K₃Cl₂Br (space group I4/mmm), +2% [110] uniaxial strain / TPSS / computed band gap: 5.23 eV